{"formula": "wurtzite Al0.67Sc0.33N alloyed with B at 8.33% of the cation sites", "case": "(0001) film, 0% biaxial strain, one Al28Sc16B4N48 SQS", "xc": "r²SCAN+rVV10", "effective coordination number (ECN) of N": 3.1, "average bond length l_av of N [angstrom]": 1.843}
{"formula": "wurtzite-type GaN with strontium substituted on 8.33% and titanium on 8.33% of the cation sites", "case": "relaxed lattice parameters and positions (zero stress), one Ga40Sr4Ti4N48 SQS, no configurational averaging", "xc": "r²SCAN+rVV10", "effective coordination number (ECN) of N": 3.7, "average bond length l_av of N [angstrom]": 1.955}
{"formula": "wurtzite GaN with Zn on 16.7% of the cation sites and Hf on 16.7% of the cation sites", "case": "(0001) film at 0% biaxial strain, one quasi-random Ga32Zn8Hf8N48 cell", "xc": "r²SCAN+rVV10", "effective coordination number (ECN) of N": 3.9, "average bond length l_av of N [angstrom]": 1.979}
{"formula": "wurtzite-type AlN with magnesium substituted on 8.33% and silicon on 8.33% of the cation sites", "case": "(0001) film, -2% biaxial strain, one Al40Mg4Si4N48 SQS", "xc": "r²SCAN+rVV10", "effective coordination number (ECN) of N": 3.8, "average bond length l_av of N [angstrom]": 1.862}
{"formula": "layered hexagonal (held flat) Al0.75Sc0.25N with Y on 16.7% of the cation sites", "case": "clamped to the wurtzite phase's (0001) plane at +2% biaxial strain, one quasi-random Al28Sc12Y8N48 cell", "xc": "r²SCAN+rVV10", "effective coordination number (ECN) of N": 3.8, "average bond length l_av of N [angstrom]": 1.988}
{"formula": "wurtzite AlN with Zn on 16.7% of the cation sites and Si on 16.7% of the cation sites", "case": "(0001) film at +2% biaxial strain, one quasi-random Al32Zn8Si8N48 cell", "xc": "r²SCAN+rVV10", "effective coordination number (ECN) of N": 3.7, "average bond length l_av of N [angstrom]": 1.883}
{"formula": "La-substituted Ga0.75Sc0.25N in the layered hexagonal phase, kept flat, with La at 2.08% cation-site occupancy", "case": "relaxed lattice parameters and positions (zero stress), one Ga35Sc12LaN48 SQS, no configurational averaging", "xc": "r²SCAN+rVV10", "effective coordination number (ECN) of N": 4.0, "average bond length l_av of N [angstrom]": 2.021}
{"formula": "layered hexagonal (held flat) GaN with Zn on 33.3% of the cation sites and Ta on 16.7% of the cation sites", "case": "stress-free, one quasi-random Ga24Zn16Ta8N48 cell", "xc": "r²SCAN+rVV10", "effective coordination number (ECN) of N": 3.8, "average bond length l_av of N [angstrom]": 1.991}
{"formula": "wurtzite-type AlN with calcium substituted on 8.33% and titanium on 8.33% of the cation sites", "case": "(0001) film, 0% biaxial strain, one Al40Ca4Ti4N48 SQS", "xc": "r²SCAN+rVV10", "effective coordination number (ECN) of N": 3.7, "average bond length l_av of N [angstrom]": 1.905}
{"formula": "layered hexagonal (held flat) Al0.67Sc0.33N with Mg on 8.33% of the cation sites and O on 8.33% of the anion sites", "case": "stress-free, one quasi-random Al28Sc16Mg4N44O4 cell", "xc": "r²SCAN+rVV10", "effective coordination number (ECN) of N": 4.6, "average bond length l_av of N [angstrom]": 2.016, "effective coordination number (ECN) of O": 4.4, "average bond length l_av of O [angstrom]": 2.075}
{"formula": "gadolinium-doped zinc blende Ga0.75Sc0.25N, 12.5 at.% on the cation sublattice", "case": "relaxed lattice parameters and positions (zero stress), one Ga30Sc12Gd6N48 SQS, no configurational averaging", "xc": "r²SCAN+rVV10", "effective coordination number (ECN) of N": 3.8, "average bond length l_av of N [angstrom]": 2.012}
{"formula": "tetragonal (P42/nmc) Hf0.5Zr0.5O2 with N on 3.12% of the anion sites and compensating vacancies on 1.56% of the O sites", "case": "clamped to the polar phase's (001) plane at 0% biaxial strain, in its own lowest orientation, one quasi-random Hf16Zr16O61N2 cell", "xc": "r²SCAN+rVV10", "remark": "the tetragonal cell is distorted, and is tetragonal only on average", "effective coordination number (ECN) of N": 3.8, "average bond length l_av of N [angstrom]": 2.160}
{"formula": "sphalerite-type AlN with Zn and Ta occupying 25% and 12.5% of the cation sublattice, respectively", "case": "relaxed lattice parameters and positions (zero stress), one Al30Zn12Ta6N48 SQS, no configurational averaging", "xc": "r²SCAN+rVV10", "effective coordination number (ECN) of N": 3.8, "average bond length l_av of N [angstrom]": 1.923}
{"formula": "wurtzite AlN with Mg on 4.17% of the cation sites and Ti on 4.17% of the cation sites", "case": "stress-free, one quasi-random Al44Mg2Ti2N48 cell", "xc": "r²SCAN+rVV10", "effective coordination number (ECN) of N": 4.0, "average bond length l_av of N [angstrom]": 1.895}
{"formula": "wurtzite-type AlN with calcium substituted on 8.33% and silicon on 8.33% of the cation sites", "case": "(0001) film, 0% biaxial strain, one Al40Ca4Si4N48 SQS", "xc": "r²SCAN+rVV10", "effective coordination number (ECN) of N": 3.7, "average bond length l_av of N [angstrom]": 1.883}
{"formula": "wurtzite Al0.75Sc0.25N alloyed with B at 8.33% of the cation sites", "case": "(0001) film, 0% biaxial strain, one Al32Sc12B4N48 SQS", "xc": "r²SCAN+rVV10", "effective coordination number (ECN) of N": 3.2, "average bond length l_av of N [angstrom]": 1.833}